Calculated properties

crystal & space group & system & functional & remark & result & experimental value \\
\hline
Sc2NiPd & P4/mmm & 1 + 1 superlattice & OFR2 & doubtful: it includes the strain energy of another functional's geometry & formation energy -0.68 eV/atom & - \\
Pb3 Se2 Sn1 Te2 & Cm, monoclinic & - & r²SCAN+rVV10 & - & lowest photon energy hν with α ≥ 10 μm⁻¹ 1.359 eV; power reflection coefficient at 589 nm 59.04 %; n at 589 nm 5.996; extinction coefficient κ (λ = 589 nm) 3.100; n at 193 nm 1.094; extinction coefficient κ (λ = 193 nm) 1.537 & - \\
C15 GdAl$_{2}$ & - & - & DFT (PBEsol) & - & magnetic moment 2.46 μ_B/atom & saturation moment per atom 2.33 μB (C15) \\
Sr2Ag2Pd2ZnGe3 & P-4m2 & 1 + 1 superlattice & PET-OMAD-S (machine-learned potential) & - & formation energy -0.53 eV/atom & - \\
Pt3 Rb2 S2 Se2 & Cmmm, orthorhombic & (2+2) SL & r2SCAN meta-GGA & - & average volume per atom 26.6 Å³ per atom & - \\
Nb2CoIrSi2 & P-4m2 & 1 + 1 superlattice & HSE06 hybrid DFT & - & calculated energy gap 0.96 eV & - \\
ordered Hf$_{0.5}$Zr$_{0.5}$B$_{2}$ & P6/mmm, hexagonal & (1+1) SL & HSE06 hybrid DFT & - & bulk modulus 257 GPa & - \\
MgZn3Hg2Te2Se4 & Cm & - & DFT (PBEsol) & doubtful: the gap is so narrow that the bands may be inverted & hole effective mass (harmonic mean over directions) 0.121 m₀ & - \\
Ga1 Pt2 V1 & P6$_{3}$/mmc, hexagonal & - & DFT-LDA & - & calculated energy gap 0.00 eV & - \\
NbCoSi & F-43m & - & HSE06 hybrid DFT & - & VRH shear modulus G 124.4 GPa; VRH Young's modulus 313.3 GPa; stiffness matrix element C11 385.6 GPa; stiffness matrix element C12 132.6 GPa; stiffness matrix element C44 123.0 GPa; Poisson's ratio (Voigt–Reuss–Hill average) 0.259 & - \\
Bi1 O4 Sb1 & I4$_{1}$/a, tetragonal & - & DFT (PBEsol) & - & electron band mass 0.75 m₀ & - \\
Al4 Cu1 Ir1 & Pmmn, orthorhombic & (2+2) SL & r2SCAN meta-GGA & - & electronic DOS in a window of about ±0.4 eV centered on the Fermi energy 0.388 states/eV per atom & - \\
Hf3 Se2 Te4 Ti3 & R32, rhombohedral & (1+1) SL & HSE06 hybrid DFT & - & calculated energy gap 0.00 eV & - \\
Bi1 In1 Se1 Te1 & P3m1, trigonal & (3+3) SL & HSE06 hybrid DFT & - & formation energy -0.33 eV/atom & - \\
K2 Nb1 O6 Ta1 & R3m, rhombohedral & (1+1) SL & RS-DDH & - & calculated energy gap 3.82 eV & KTa0.5Nb0.5O3 (alloy): band gap 3.6 eV \\
B2 Ga2 N3 Sb1 & R3m, rhombohedral & - & optB88-vdW & - & electronic DOS in a window of about ±0.4 eV centered on the Fermi energy 0.102 states/eV per atom & - \\
LiIr2Sn2 & Pmmn & - & MACE-MPA-0 (machine-learned potential) & - & Debye temperature (elastic) 234.1 K & - \\
CaPbCu4O6 & Pmm2 & 1 + 1 superlattice & TM & - & electronic DOS in a window of about ±0.4 eV centered on the Fermi energy 0.311 states/eV per atom & - \\
As1 P1 Po3 & P2/m, monoclinic & (1+1) SL & r²SCAN+D3(BJ) & - & formation energy 0.18 eV/atom & - \\
Sr2SbBr & R-3m & - & PBEsol+D3 & - & calculated energy gap 1.20 eV & - \\
Al2SeSCl2 & Pm & - & r²SCAN+D3(BJ) & doubtful & electron band mass 0.40 m₀ & - \\
Ag1 Au1 In4 & P-6m2, hexagonal & (1+1) SL & HSE12s & - & electronic DOS in a window of about ±0.4 eV centered on the Fermi energy 0.285 states/eV per atom & - \\
MoSi2-type Au2Al & I4/mmm & - & vdW-DF-cx & - & formation energy -0.34 eV/atom & Au2Al (γ): formation enthalpy -104.7 kJ/mol \\
Cd1 Mg1 Se4 Zn2 & Pmm2, orthorhombic & - & PET-OMAD-S (machine-learned potential) & - & VRH shear modulus G 19.17 GPa; VRH Young's modulus 51.49 GPa; Poisson's ratio (Voigt–Reuss–Hill average) 0.343; v$_{L}$ (polycrystal) 4.043 km/s; transverse wave speed c$_{T}$ in a polycrystalline solid 1.976 km/s; Debye temperature (elastic) 227.0 K & - \\
Ba2 Co3 Pb4 Rh3 & P6/mmm, hexagonal & (2+2) SL & r2SCAN meta-GGA & doubtful: it includes the strain energy of another functional's geometry & formation energy 0.03 eV/atom & - \\
Co1 Mn1 Ru4 Sb2 & P4/mmm, tetragonal & (1+1) SL & PET-OMat-S (machine-learned potential) & - & VRH shear modulus G 73.11 GPa; VRH Young's modulus 192.7 GPa; stiffness matrix element C11 287.0 GPa; stiffness matrix element C12 96.61 GPa; stiffness matrix element C13 145.5 GPa; stiffness matrix element C33 239.7 GPa & - \\
Cr2 Ir1 Nb4 Rh1 & P4/mmm, tetragonal & (1+1) SL & r2SCAN meta-GGA & - & density 10.45 g/cm^3; mean nearest-neighbour (NN) spacing 2.680 Å; cell length a 3.114 Å; c lattice constant 12.64 Å; mean bond length at the Rh site for 14-fold coordination 2.921 Å; mean bond length at the Ir site for 14-fold coordination 2.930 Å & - \\
B2 P1 Sb1 & Pmc2$_{1}$, orthorhombic & - & PET-OMat-S (machine-learned potential) & - & formation energy 0.08 eV/atom & - \\
Ca2 S3 Se3 Sn4 & P2/m, monoclinic & (1+1) SL & HSE06 hybrid DFT & - & hole effective mass (harmonic mean over directions) 0.195 m₀ & - \\
ordered AlSb$_{0.5}$As$_{0.5}$ & Cmmm, orthorhombic & (1+1) SL & r2SCAN meta-GGA & - & formation energy -0.35 eV/atom & - \\
ordered Pd$_{3}$Al$_{0.5}$In$_{0.5}$ & Fm-3m, cubic & (1+1) SL & r²SCAN+rVV10 & - & electronic DOS in a window of about ±0.4 eV centered on the Fermi energy 0.716 states/eV per atom & - \\
Hf4Zr3Ti3Rh2 & R-3m & 1 + 1 superlattice & r2SCAN meta-GGA & - & electronic DOS in a window of about ±0.4 eV centered on the Fermi energy 1.107 states/eV per atom & - \\